First-principles data

Br-covered Rh(111) (1.0 Br atoms per nm² on the terrace), etch step *RhBr2 + *Br → RhBr3(g) (the Rh is an adatom, and takes Br from the terrace), periodic surface cell, 0.99 nm² in area
functional: r2SCAN+rVV10
remark: r2SCAN+rVV10's magnetism here may be an artefact; the open-shell product is less sure
zero-point correction to the reaction energy (to the separated products): -0.03 eV

Si(111) with one Cl on each top Si atom, etch step (*Si)2SiCl2 + Cl(g) → (*Si)SiCl3 + *Si• (Cl• breaking the Si-Si back bond; once the site has reacted with 1 Cl2), periodic surface cell, 1.15 nm² in area
functional: r2SCAN+rVV10
remark: an adsorbed atom starts beneath the surface; includes the strain of a crowded layer; its electronic state is in doubt; other bonds change too; without the halogen atom's spin-orbit coupling
zero-point correction to the reaction energy (from the separated reactants to the product): 0.00 eV